r²SCAN+rVV10 predicts that La6SbP3S2 in C2/m has a minimum La–P interatomic distance of 2.94 Å, a minimum La–S interatomic distance of 3.01 Å and a minimum La–Sb interatomic distance of 3.14 Å.
r²SCAN+rVV10 gives NaH2SI in Pmma a minimum H–S interatomic distance of 1.35 Å, a minimum H–I interatomic distance of 2.76 Å and a minimum Na–S interatomic distance of 2.90 Å.
r²SCAN+rVV10 gives HgNpRbTe<sub>3</sub> in Cmcm, no. 63 a minimum Hg–Te interatomic distance of 2.79 Å, a minimum Np–Te interatomic distance of 3.18 Å and a minimum Rb–Te interatomic distance of 3.66 Å.
r²SCAN+rVV10 predicts that BaPdSb<sub>2</sub>Zn in P4/nmm, no. 129 has a minimum Pd–Sb interatomic distance of 2.72 Å, a minimum Zn–Sb interatomic distance of 2.78 Å and a minimum Ba–Sb interatomic distance of 3.60 Å.
r2SCAN predicts that La<sub>2</sub>Pt<sub>2</sub>Sn in P4/mbm, no. 127 has a nearest-neighbour Pt–Pt distance of 2.89 Å, a minimum La–Pt interatomic distance of 2.95 Å and a minimum Pt–Sn interatomic distance of 3.12 Å.
r2SCAN gives La2TaIr3 in R-3m a minimum Ta–Ir interatomic distance of 2.65 Å and a minimum La–Ir interatomic distance of 3.06 Å.
r2SCAN gives CoIrCuSi in F-43m a minimum Co–Cu interatomic distance of 2.49 Å, a minimum Co–Si interatomic distance of 2.49 Å and a minimum Ir–Cu interatomic distance of 2.49 Å.
r2SCAN predicts that AuNV<sub>2</sub> in R-3m, no. 166 has a minimum V–N interatomic distance of 1.99 Å and a minimum V–Au interatomic distance of 2.82 Å.
r2SCAN predicts that GdOsB4 in Pbam has a nearest-neighbour B–B distance of 1.71 Å, a minimum Os–B interatomic distance of 2.26 Å and a minimum Gd–B interatomic distance of 2.66 Å.
r2SCAN predicts that CeLi<sub>2</sub>O<sub>3</sub> in Cmmm, no. 65 has a minimum Li–O interatomic distance of 1.89 Å and a minimum Ce–O interatomic distance of 2.24 Å.
r2SCAN predicts that NbCuGeSi in P4/nmm has a minimum Cu–Ge interatomic distance of 2.46 Å, a nearest-neighbour Si–Si distance of 2.56 Å and a minimum Nb–Si interatomic distance of 2.67 Å.
r2SCAN gives Mg12AgIn3 in P4/mmm a minimum Mg–Ag interatomic distance of 3.03 Å, a nearest-neighbour Mg–Mg distance of 3.03 Å and a minimum Mg–In interatomic distance of 3.13 Å.
r²SCAN+rVV10 predicts that BiBr<sub>6</sub>InNa<sub>2</sub> in R3, no. 146 has a minimum Bi–Br interatomic distance of 2.86 Å, a minimum Na–Br interatomic distance of 2.90 Å and a minimum In–Br interatomic distance of 3.18 Å.
r2SCAN gives AuRhSc<sub>2</sub> in P4/mmm, no. 123 a minimum Sc–Au interatomic distance of 2.86 Å and a minimum Sc–Rh interatomic distance of 2.86 Å.
r2SCAN gives Mg3Au5 in P4/mmm a minimum Mg–Au interatomic distance of 2.77 Å.
r²SCAN+rVV10 predicts that Rb2Cd2SeS2 in C2/m has a minimum Cd–Se interatomic distance of 2.57 Å, a minimum Cd–S interatomic distance of 2.58 Å and a minimum Rb–Se interatomic distance of 3.34 Å.
r2SCAN gives Au<sub>2</sub>GaLa<sub>8</sub> in C2/m, no. 12 a minimum La–Au interatomic distance of 2.98 Å and a minimum La–Ga interatomic distance of 3.18 Å.
r2SCAN predicts that Sc2MgRh4In in R-3m has a minimum Sc–Rh interatomic distance of 2.71 Å, a minimum Mg–Rh interatomic distance of 2.73 Å and a minimum Rh–In interatomic distance of 2.76 Å.
r2SCAN gives half-Heusler GeHfPt in F-43m, no. 216 a minimum Hf–Pt interatomic distance of 2.66 Å and a minimum Pt–Ge interatomic distance of 2.66 Å.
r2SCAN predicts that GePd<sub>2</sub>SiSr in P4/nmm, no. 129 has a minimum Pd–Si interatomic distance of 2.47 Å, a minimum Pd–Ge interatomic distance of 2.58 Å and a minimum Sr–Pd interatomic distance of 3.28 Å.
r2SCAN gives AlNbZn in Amm2, no. 38 a nearest-neighbour Zn–Zn distance of 2.41 Å, a minimum Zn–Al interatomic distance of 2.44 Å and a minimum Nb–Al interatomic distance of 2.92 Å.
r2SCAN predicts that AgZnIn in P3m1 has a minimum Ag–Zn interatomic distance of 2.71 Å and a minimum Zn–In interatomic distance of 2.94 Å.
r2SCAN gives LaRh3Zn2 in P6/mmm a minimum Rh–Zn interatomic distance of 2.53 Å and a minimum La–Zn interatomic distance of 3.17 Å.
r2SCAN predicts that HfInPd in P-62c, no. 190 has a minimum Pd–In interatomic distance of 2.69 Å and a minimum Hf–Pd interatomic distance of 2.84 Å.